Computed values

We ran harmonic transition-state theory on rev-vdW-DF2 on the reaction Ru(cymene)(tmm)* → Ru(CH2C(CH)CH2)(cymene)* + H* on Ru(0001) precovered with 7.5 NH per nm² (1.59 nm² cell, cymene: p-cymene, tmm: trimethylenemethane) (remark: this method missed its lab check on clean surfaces' barriers; the layer has a lower arrangement that the search missed; may be too fast, as any rise to the separated fragments isn't counted) and found that its log10 of the forward rate constant in s⁻¹ (200 °C) is 5.1, its log10 of the forward rate constant in s⁻¹ (300 °C) is 6.4 and its log10 of the forward rate constant in s⁻¹ (400 °C) is 7.3.

We ran binary-encounter-Bethe (BEB) theory on G0W0 levels//ωB97X-D3(BJ) on gaseous ZrCl3(NHMe) (name: trichloro(methylamido)zirconium) (remark: not checked against measurements) and found that its peak total electron-impact ionization cross section is 20.0 Å² and its electron energy at the peak of the ionization cross section is 71 eV.

When Al on Ga's site next to interstitial N in wurtzite GaN (space group P63mc) (in its lowest form at each charge) is calculated with DD-r2SCAN (remark: not checked against measurements), the relaxation volume (charge +1, Fermi level at the valence band top) is 10.8 Å³, the relaxation volume (charge +1, Fermi level at the conduction band bottom) is 16.8 Å³, the slope of the formation energy with tensile biaxial strain in the (001) plane (charge +1, Fermi level at the valence band top) is -247 meV/%, the slope of the formation energy with tensile strain under uniaxial stress along [100] (charge +1, Fermi level at the valence band top, minimum over orientations) is -104 meV/% and the slope of the formation energy with tensile strain under uniaxial stress along [100] (charge +1, Fermi level at the valence band top, maximum over orientations) is -40 meV/%.

When Ba incorporated on the Hf sublattice (BaHf) in HZO (HfZrO₄) (space group No. 65) is calculated with r2SCAN with HSE06 band edges + a polaron self-interaction correction, the zero phonon line (electron capture at charge -1) is 4.28 eV, the relaxation energy (electron capture at charge -1) is 1.37 eV, the mean phonon energy (electron capture at charge -1) is 54 meV, the lower bound on the Huang Rhys factor (electron capture at charge -1) is 25.2, the classical barrier to nonradiative capture (electron capture at charge -1) is 1.55 eV and the emission width at 300 K (electron capture at charge -1) is 0.73 eV.

We ran ωB97M-V/SMD//B3LYP-D4 on the oxidation of the Si-Si bond in the silicon cluster model Si(SiH₃)F₂-SiH₃ by H₂O₂ in aqueous solution (6 more waters included explicitly, 1 mol dm⁻³ etchant, oxidation proceeds stepwise) (remark: this method missed its lab check) and found that its Gibbs energy barrier at 25 °C (largest rise from the reactants or any minimum reached first) is 64.2 kJ/mol, its log10 of the Eyring rate per bond in s⁻¹ (25 °C, 1 mol/L of etchant) is 1.5 and its log10 of the second-order Eyring rate constant per bond in L mol⁻¹ s⁻¹ (25 °C, dilute limit) is 1.5.

When an unsupported (110) slab of rutile TiO₂ (space group P42/mnm) containing 6 cation layers (2x1 cell, bare film, Sm-doped at 2 Ti sites with 1 O vacancy, cell area 38 Å², dopants in the 2nd cation layer) is calculated with PBEsol on r2SCAN+rVV10 geometries (remark: the same calculation in r2SCAN+rVV10 missed its lab check), the segregation energy from the film's middle (negative if favorable) is -0.248 eV per Sm.

When the aqueous equilibrium [Y(C6H4O2)(H2O)7]⁺ ⇌ [Y(C6H4O2)(OH)(H2O)5] + H2O + H⁺ (ligand, in any protonation state: catecholate) is calculated with ωB97M-V/SMD//B3LYP-D4 with no outer waters and a literature proton hydration energy (remark: this method missed its lab check; the method's mean absolute error on like measurements is 4.1 log units), the pKa at 25 °C is 7.3 and the standard Gibbs energy of reaction at 25 °C is 41.9 kJ/mol.

When the etch step (*Si)(*SiH)SiI2 + I2(g) → (*Si)SiI3 + *SiHI (I2 breaking the Si-Si chain bond; once the site has reacted with 1 HI) on H-covered Si(110) with one adatom bound to each topmost Si (simulation cell of 1.25 nm²) is calculated with r2SCAN+rVV10 (remark: other bonds change too), the zero-point correction to the reaction energy (from the separated reactants to the product) is 0.03 eV.

We ran LAK + Landauer transport on Ru at the Σ9 (221)[1-10] symmetric tilt grain boundary in fcc Rh (substituting for Rh, 1.15 solute atoms per nm²) (remark: the same calculation in r2SCAN missed its lab check on pure metals' clean boundaries; may not be converged) and found that its specific resistance added to the clean boundary's is 0.018 fΩ m², its specific resistance is 0.415 fΩ m², its mean electron reflection probability is 48.5 % and its Landauer conductance per area is 1.170 ×10¹⁵ S/m².

When La on Hf's site (2.7 Å into the amorphous HfO2 from the electrode's outer plane; nearest its centre are La at 0.0 Å, O at 2.3 Å and O at 2.3 Å) in a stack of amorphous HfO2 between Ti3AlC(001) electrodes is calculated with PBEsol on r2SCAN geometries (remark: atoms' shifts narrowly missed their lab check; one small model of the interface; the stack's own moments are left out), the initial-state Hf 4f binding-energy shift caused by the defect (one atom 3.6 Å from the defect's centre, the highest in value of 3 sorts there) is 0.00 eV, the initial-state O 1s binding-energy shift caused by the defect (one atom 3.6 Å from the defect's centre) is -0.03 eV and the initial-state Ti 2p binding-energy shift caused by the defect (one atom 3.6 Å from the defect's centre) is 0.07 eV.

We ran HSE06 on r2SCAN geometries on an O atom (bonded to 1 Ga and 2 Zn; to 1 Ga and 3 Zn without the defect; 2.62 Å from the defect) at an O vacancy (charge +2; the missing O was bonded to 4 Zn; nearest metals Zn at 2.3 Å, Zn at 2.5 Å, Zn at 2.7 Å, Zn at 2.7 Å and Ga at 3.3 Å) in amorphous Ga-Zn oxide (Ga:Zn = 1:1) (remark: such values missed their lab check; a learned potential made the glass) and found that its quadrupole coupling C_Q of ¹⁷O is 4.34 MHz.

When a free-standing (010) film of 6 cation layers cut from polar orthorhombic (Pca21) Hf0.5Zr0.5O2 (polar axis c, Hf and Zr in alternate planes, 2×1 cell, bare, doped with 1 Sr for Hf and 1 O vacancy per 53 Å² cell, dopants in the outermost cation layer) is calculated with r2SCAN+rVV10 (remark: not checked against measurements), the mean change on doping in the bond vectors of cation layer 1 (counted from the face near the dopants) is 0.75 Å, the mean change on doping in the bond vectors of cation layer 2 (counted from the face near the dopants) is 0.19 Å, the mean change on doping in the bond vectors of cation layer 3 (counted from the face near the dopants) is 0.06 Å, the mean change on doping in the bond vectors of cation layer 4 (counted from the face near the dopants) is 0.03 Å, the mean change on doping in the bond vectors of cation layer 5 (counted from the face near the dopants) is 0.01 Å and the mean change on doping in the bond vectors of cation layer 6 (counted from the face near the dopants) is 0.01 Å.

When Ni–ring bond cleavage on Al-terminated Ni₂Al₃(10-11) (Ni(cyclo[C(CHCH₃)CHCHCHCH])* → Ni* + cyclo[C(CHCH₃)CHCHCHCH]*) is calculated with r2SCAN+rVV10//rev-vdW-DF2 (remark: this method puts whole depositions too far uphill), the reaction energy (each species adsorbed separately) is 0.89 eV.

When sodium chloride (NaCl) (space group No. 225) (under uniaxial tension along [111], all other stress components relaxed) is calculated with r2SCAN meta-GGA (remark: past the first instability in r2SCAN), the volume change (at 37.5% tensile strain) is 30.7 %, the volume change (at 40% tensile strain) is 34.0 %, the volume change (at 42.5% tensile strain) is 37.4 %, the volume change (at 45% tensile strain) is 41.2 %, the volume change (at 47.5% tensile strain) is 45.3 % and the volume change (at 50% tensile strain) is 49.4 %.

When the reaction SiI2OCH(CH3)2* → SiIOCH(CH3)2* + I* on Si/Ti-terminated C54-TiSi2(131) (axes a < b < c) is calculated with harmonic transition-state theory on rev-vdW-DF2 (remark: this method missed its lab check on barriers), the log10 of the forward rate constant in s⁻¹ (200 °C) is 12.3, the log10 of the forward rate constant in s⁻¹ (300 °C) is 12.3, the log10 of the forward rate constant in s⁻¹ (400 °C) is 12.3 and the log10 of the backward rate constant in s⁻¹ (300 °C, per site at unit coverages) is 2.5.

We ran PBE0-D3(BJ)/SMD//B3LYP-D4 on the Si-N bond-breaking reaction in wet etching of silicon nitride by aqueous F⁻ (cluster model SiF₃-N(SiH₃)₂) (no extra explicit waters, [etchant] = 1 mol/L, by an associative mechanism) (remark: this method missed its lab check; rough, as its top isn't a saddle; with so few waters the barrier may be far off; ωB97M-V's Si-N barriers are far below those from measured etch rates) and found that its Gibbs energy barrier at 25 °C (largest rise from the reactants or any minimum reached first) is 161.8 kJ/mol and its log10 of the Eyring rate per bond in s⁻¹ (25 °C, 1 mol/L of etchant) is -15.6.

We ran r2SCAN meta-GGA on a recoiling W atom in WS2 (2H polytype, bonded to 6 S, 150-atom cell at 0 K, at r2SCAN+rVV10's lattice, kicked about 3° off the line of one of its bonds, away from that neighbour, 42° from pointing at a bonded neighbour, 47° from the c axis, on a line that passes 1.3 Å from the S atom 3.8 Å ahead, one trajectory after a recoil of 20.6 eV) (remark: not checked against measurements) and found that its potential energy over the perfect crystal's (at the trajectory's highest frame) is 15.88 eV.

We ran r2SCAN+rVV10 on wurtzite ZnS with Ca on 8.33% of the cation sites (stress-free, one quasi-random Zn44Ca4S48 cell, uniform polarization reversal through the layered hexagonal structure) (remark: not checked against measurements) and found that its switching barrier is 288.6 meV per formula unit, its energy of the reversed state relative to the start, with the dopants left in place is -0.2 meV per formula unit and its spontaneous polarization (half the charge switched along c) is 60.6 μC/cm².

We ran r2SCAN+rVV10 on a top Ni atom (originally bonded to 5 O) carrying 2 Cl and 1 PMe3 (the surface has 2 H on its O atoms) on bare NiO(100) (1.38 nm² cell) and found that its Bader charge of the Ni atom is 0.99 e, its total Bader charge of the ligands is -1.06 e, its outward displacement of the Ni atom is 1.35 Å, its length of the Ni atom's shortest bond to the surface is 2.04 Å and its number of the Ni atom's remaining bonds to the surface is 2.

When the reaction SiHCl3(g) → SiCl3* + H* (dissociative adsorption; SiCl3 goes to the Sn atom and H to the Ge atom) at the two atoms of one dimer (bare Ge and bare Sn) on clean Ge(001) 2×1 (A = 2.56 nm² per surface cell) is calculated with r2SCAN+rVV10, the length of the new Si-Sn bond in the product is 2.58 Å and the length of the new H-Ge bond in the product is 1.54 Å.

We ran RPBE on Ti substituting for Ni at the Σ11 (113)[1-10] symmetric tilt grain boundary in fluorite NiSi2 (one solute atom per 0.72 nm²) (remark: not checked against measurements; the cut leaves faces that lie above the crystal's plain ones) and found that its Rice-Wang change in the work of separation per solute atom (negative if embrittling) (solute at its most stable site on either fracture surface) is -0.35 eV.

When initially bare GaAs(110), after adsorbing 6.7 HCl per nm² (1.35 nm² cell) is calculated with r2SCAN+rVV10 (remark: a rebuilt layer, which a real surface needn't reach; from a provisional projection), the mean ICOHP of the intact back bonds to Ga before the modification (lifted surface As bonded to 2 H of the added atoms) is -5.55 eV and the mean ICOHP of the intact back bonds to Ga after the modification (lifted surface As bonded to 2 H of the added atoms) is -4.79 eV.

We ran rev-vdW-DF2 on r2SCAN+rVV10 geometries on the reaction Zr-O + H2 → Zr-H + H-O of one molecule with one Zr-O bond in amorphous phase of Zr₂Al₂O₇ (single reaction site picked for a low TS: breaking bond 2.23 Å, first shell of attacked Zr 7 O, first shell of leaving O 3 Zr, angles to the bond at leaving atom 87° and 146°) (remark: not checked against measurements; a learned potential made the glass; other bonds change too; the search is unsure in glasses with a metal) and found that its energy of the molecule beside the bond before it reacts (relative to the free gas and the empty glass) is 0.72 eV.

When one Ar atom in amorphous Ta3N5 is calculated with r2SCAN on r2SCAN+rVV10 geometries (remark: not checked against measurements; a learned potential made the glass; in some cells counted from a lower form of the glass), the solution energy at the lowest site (from the free gas, negative if bound, median over 5 cells) is 1.74 eV.